Calculations on the mean line of the regular O atoms inside the amorphous SiO2 in a stack of SiO2 on 3C-SiC(001) with PBEsol ΔSCF on HSE06 geometries (remark: one small model of the interface) yield a core-level O 1s binding energy (from the valence band maximum of 3C-SiC, calibrated to one measured line) of 531.44 eV.
Calculations on a surface O atom (bonded to 2 Al, and to B of the adsorbate; 0.1 Å below the adsorbate-free surface's top heavy atom; one of 3 alike) beside the adsorbed product of the step O-H* + (O)2BCl* → (O)3B* + HCl (earlier: BCl3 binds at O-H and loses Cl as HCl, then the grafted group loses Cl as HCl to another O-H) on hydroxylated α-Al2O3(0001), with 15.3 bridging OH per nm² (coverage 0.73 per nm²) with HSE06 ΔSCF on r2SCAN+rVV10 geometries (remark: its lab check passed, but had no case like this; the product may have lower forms) yield a BE(O 1s) relative to E_vac of the surface prior to adsorption (single-line experimental calibration) of 535.13 eV and a binding energy offset of the oxygen 1s photoemission peak from the substrate's own peak of 0.97 eV.
Calculations on an O atom (bonded to H and C, and to La of the surface; donating an H bond to O) of intact adsorbed acetylacetone (enol) on pristine (0001) facet of hexagonal-phase La2O3 (surface concentration Γ = 0.83 nm⁻²) with HSE06 ΔSCF on r2SCAN+rVV10 geometries (remark: its lab check passed, but had no case like this; at best metastable, as a reacted form is lower; a little less sure, as it converged slowly) yield a BE(O 1s) relative to E_vac of the surface prior to adsorption (single-line experimental calibration) of 536.72 eV.
With PBEsol ΔSCF on r2SCAN+rVV10 geometries, we obtain for a surface O atom (bonded to 4 Zn; 0.2 Å below the adsorbate-free surface's top heavy atom) beside reacted SiH2I2 (split into H2ISi (on O and Zn) and I (on Zn)) on bare wurtzite ZnO(10-10) (coverage 0.75 per nm²) (remark: its lab check passed, but had no case like this; other products may be lower) a BE(O 1s) relative to E_vac of the surface prior to adsorption (single-line experimental calibration) of 535.14 eV and a binding energy offset of the oxygen 1s photoemission peak from the substrate's own peak of -0.47 eV.
With HSE06 ΔSCF on r2SCAN+rVV10 geometries, we obtain for an O atom (in C3H8O3V; bonded to C and V) of the adsorbed product of the step O-VO(OiPr)2* + H2O → O-VO(OH)(OiPr)* + iPrOH (earlier: VO(OiPr)3 binds at O-H and loses OiPr as iPrOH) on α-cristobalite SiO2(101) surface with 4.9 single silanol groups per nm² (surface concentration Γ = 0.61 nm⁻²) (remark: its lab check passed, but had no case like this; the product may have lower forms) a BE(O 1s) relative to E_vac of the surface prior to adsorption (single-line experimental calibration) of 537.53 eV and a binding energy offset of the oxygen 1s photoemission peak from the substrate's own peak of -0.42 eV.
Calculations on a surface O atom (bonded to Hf, and to W of the adsorbate; 1.2 Å above the adsorbate-free surface's top heavy atom) beside reacted WCl6 (split into Cl5W (on Hf and O) and Cl (on Hf)) on clean (-111) face of HfO2 in the monoclinic phase (surface concentration Γ = 0.76 nm⁻²) with PBEsol ΔSCF on r2SCAN+rVV10 geometries (remark: its lab check passed, but had no case like this; other products may be lower; less sure, as electrons probably drifted into a level that the hole pulls down) yield a BE(O 1s) relative to E_vac of the surface prior to adsorption (single-line experimental calibration) of 536.77 eV and a binding energy offset of the oxygen 1s photoemission peak from the substrate's own peak of 1.12 eV.
With PBEsol ΔSCF on r2SCAN geometries, we obtain for an added O atom (bonded to 6 Ti at 2.17 to 2.21 Å; 4.2 Å into the electrode from the electrode's outer plane) at O on N's site (4.2 Å into the electrode from the electrode's outer plane) in a stack of TiN(001)/a-HfO2/TiN(001) stack (remark: atoms' shifts narrowly missed their lab check; one small model of the interface; the stack has a lower, rebuilt form) an O 1s BE (vs. EF, calibrated to one measured line) of 531.44 eV.
Calculations on an O atom (bonded to O, and to 2 Zr of the surface) of intact adsorbed O3 on bare monoclinic ZrO2(-111) (coverage 0.75 per nm²) with HSE06 ΔSCF on r2SCAN+rVV10 geometries (remark: its lab check passed, but had no case like this; less sure, as electrons probably drifted into a level that the hole pulls down) yield a BE(O 1s) relative to E_vac of the surface prior to adsorption (single-line experimental calibration) of 537.12 eV and a binding energy offset of the oxygen 1s photoemission peak from the substrate's own peak of 1.94 eV.
With LAK ΔSCF on r2SCAN geometries, we obtain for an O atom (bonded to 2 Al at 1.72 to 1.88 Å and 1 Y at 2.17 Å; bonded to the added Y; 3.4 Å into the amorphous Al2O3 from the electrode's outer plane) at Y on Al's site (2.4 Å into the amorphous Al2O3 from the electrode's outer plane) in a stack of amorphous Al2O3 film with Mo(110) top and bottom electrodes and 6.2 × 10¹⁴ cm⁻² of extra oxygen (remark: atoms' shifts narrowly missed their lab check; one small model of the interface; the stack has a lower, rebuilt form; the oxide's binding energies are probably too high) an O 1s BE (vs. EF, calibrated to one measured line) of 530.92 eV.
With RPBE ΔSCF on r2SCAN+rVV10 geometries, we obtain for a surface O atom (bonded to 3 Ru, and to Ru of the adsorbate; 0.1 Å above the adsorbate-free surface's top heavy atom) beside reacted (benzene)(1,3-cyclohexadiene)ruthenium (split into C6H8Ru (on O and Ru) and C6H6 (with no bond to the surface)) on Ru(0001) with one hcp-bound O atom per four top-layer Ru atoms (2×2 periodicity) (surface concentration Γ = 0.99 nm⁻²) (remark: its lab check passed, but had no case like this; other products may be lower) an O 1s binding energy (referenced to the Fermi level, calibrated to one measured line) of 530.72 eV.
Calculations on an O atom (bonded to C, and to 2 Cu of the surface) of intact adsorbed Mo(CO)6 on clean Cu2O(111) (surface concentration Γ = 0.81 nm⁻²) with HSE06 ΔSCF on r2SCAN+rVV10 geometries (remark: its lab check passed, but had no case like this; another termination may be more stable; the surface is metastable, as it has a lower form; partly dissociated, with a bond stretched by over 18%; includes a rearrangement of the slab; a bond of the surface opens; less sure, as electrons probably drifted into a level that the hole pulls down) yield a BE(O 1s) relative to E_vac of the surface prior to adsorption (single-line experimental calibration) of 536.56 eV and a binding energy offset of the oxygen 1s photoemission peak from the substrate's own peak of 0.89 eV.
Calculations on a surface O atom (bonded to H and 2 Ti; 0.9 Å below the adsorbate-free surface's top heavy atom) beside the adsorbed product of the step OH* + MeSO3H → O3SMe* + H2O on anatase TiO2(001) hydroxylated to 4.7 terminal OH groups/nm² (surface concentration Γ = 0.78 nm⁻²) with HSE06 ΔSCF on r2SCAN+rVV10 geometries (remark: its lab check passed, but had no case like this; the real surface's full reconstruction is left out; the product may have lower forms) yield a BE(O 1s) relative to E_vac of the surface prior to adsorption (single-line experimental calibration) of 536.92 eV and a binding energy offset of the oxygen 1s photoemission peak from the substrate's own peak of 1.16 eV.
With PBEsol ΔSCF on r2SCAN geometries, we obtain for an O atom (bonded to 3 Al at 1.81 to 1.84 Å; 4.4 Å into the amorphous Al2O3 from the electrode's outer plane) in a stack of amorphous Al2O3 sandwiched between two Pt(111) electrodes (remark: atoms' shifts narrowly missed their lab check; one small model of the interface; the oxide's binding energies are probably too high) an O 1s BE (vs. EF, calibrated to one measured line) of 531.06 eV.
With PBEsol ΔSCF on r2SCAN+rVV10 geometries, we obtain for an O atom (in HO2; bonded to O, and to Ga of the surface; accepting an H bond from O) of the adsorbed product of the step OH* + H2O2 → OOH* + H2O on hydroxyl-covered β-Ga2O3(010) slab with 5.8 terminal and 5.8 bridging OH per nm² of surface (surface concentration Γ = 0.73 nm⁻²) (remark: its lab check passed, but had no case like this; the product may have lower forms; less sure, as electrons probably drifted into a level that the hole pulls down) a BE(O 1s) relative to E_vac of the surface prior to adsorption (single-line experimental calibration) of 537.39 eV and a binding energy offset of the oxygen 1s photoemission peak from the substrate's own peak of 1.62 eV.
Calculations on an O atom (bonded to C and Si, and to Si of the surface) of intact adsorbed Si(OEt)4 on bare NiSi(010), in the setting Pnma, whose b is the shortest axis (coverage 0.44 per nm²) with PBEsol ΔSCF on r2SCAN+rVV10 geometries (remark: its lab check passed, but had no case like this; the thin slab distorts; the surface is metastable, as it has a lower form) yield an O 1s binding energy (referenced to the Fermi level, calibrated to one measured line) of 534.00 eV.
Calculations on an O atom (bonded to 3 W of the surface) of reacted HCOOH (split into CH2O (on W) and O (on W)) on p(2×1)-O/W(110) (0.5 ML, threefold hollow) (surface concentration Γ = 0.88 nm⁻²) with RPBE ΔSCF on r2SCAN+rVV10 geometries (remark: its lab check passed, but had no case like this; other products may be lower) yield an O 1s binding energy (referenced to the Fermi level, calibrated to one measured line) of 530.40 eV.
Calculations on an O atom (bonded to C, and to Ga of the surface) of intact adsorbed hexafluoroacetylacetone (enol) on clean GaAs(110) (surface concentration Γ = 0.74 nm⁻²) with PBEsol ΔSCF on r2SCAN+rVV10 geometries (remark: its lab check passed, but had no case like this) yield a BE(O 1s) relative to E_vac of the surface prior to adsorption (single-line experimental calibration) of 536.22 eV.
Calculations on an O atom (bonded to O, and to N of the surface) of intact adsorbed O3 on clean GaN(10-10) (surface concentration Γ = 1.01 nm⁻²) with r2SCAN ΔSCF on r2SCAN+rVV10 geometries (remark: its lab check passed, but had no case like this; at best metastable, as a reacted form is lower; less sure, as electrons probably drifted into a level that the hole pulls down) yield a BE(O 1s) relative to E_vac of the surface prior to adsorption (single-line experimental calibration) of 537.94 eV.
With r2SCAN ΔSCF on r2SCAN+rVV10 geometries, we obtain for a surface O atom (bonded to Si, and to Al of the adsorbate; accepting 2 H bonds from N; 0.1 Å below the adsorbate-free surface's top heavy atom) beside intact adsorbed AlCl3 on (0001) surface of β-Si3N4 with OH and NH coverages of 6.0 and 6.0 nm⁻² (surface concentration Γ = 0.67 nm⁻²) (remark: its lab check passed, but had no case like this; the surface is metastable, as it has a lower form; a bond of the surface opens) a BE(O 1s) relative to E_vac of the surface prior to adsorption (single-line experimental calibration) of 536.87 eV.
With r2SCAN ΔSCF on r2SCAN+rVV10 geometries, we obtain for a surface O atom (bonded to 2 H and Al; donating an H bond to Br, donating an H bond to O; level with the adsorbate-free surface's top heavy atom) beside reacted HBr (split into Br (with no bond to the surface) and H (on O)) on OH/H2O-terminated AlN(0001) (3:1, one adsorbate on each top Al atom) (surface concentration Γ = 1.00 nm⁻²) (remark: its lab check passed, but had no case like this; the slab has an unscreened polarization field; the surface is metastable, as it has a lower form; the slab's own field lowers the top's lines by roughly 0.55 eV against the substrate's; other products may be lower) a BE(O 1s) relative to E_vac of the surface prior to adsorption (single-line experimental calibration) of 537.60 eV.
Calculations on an O atom (in O3Ru; bonded to Ru) of the adsorbed product of the step RuO4 → RuO3* + O* on bare Ir(111) (coverage 0.98 per nm²) with PBEsol ΔSCF on r2SCAN+rVV10 geometries (remark: its lab check passed, but had no case like this; the product may have lower forms) yield an O 1s binding energy (referenced to the Fermi level, calibrated to one measured line) of 529.56 eV.
With HSE06 ΔSCF on r2SCAN+rVV10 geometries, we obtain for a surface O atom (bonded to Si, and to Zr of the adsorbate; level with the adsorbate-free surface's top heavy atom) beside reacted Zr(NMe2)4 (turned into C8H25N4Zr (with H from the slab, on O)) on dimer-reconstructed Si0.5Ge0.5(100) bearing OH on Si and H on Ge in all dimers, in an alternating left-right pattern along the row (surface concentration Γ = 0.82 nm⁻²) (remark: its lab check passed, but had no case like this; one random arrangement of the alloy; other products may be lower) a BE(O 1s) relative to E_vac of the surface prior to adsorption (single-line experimental calibration) of 534.59 eV.
With PBEsol ΔSCF on r2SCAN+rVV10 geometries, we obtain for a surface O atom (bonded to H and 3 Y; 0.3 Å below the adsorbate-free surface's top heavy atom) beside reacted SiMe3Cl (split into C3H9Si (on O) and Cl (on Y)) on hydroxylated bixbyite Y2O3(111) surface with 3.1 bridging OH groups per nm² (surface concentration Γ = 0.52 nm⁻²) (remark: its lab check passed, but had no case like this; other products may be lower) a BE(O 1s) relative to E_vac of the surface prior to adsorption (single-line experimental calibration) of 535.97 eV and a binding energy offset of the oxygen 1s photoemission peak from the substrate's own peak of 2.82 eV.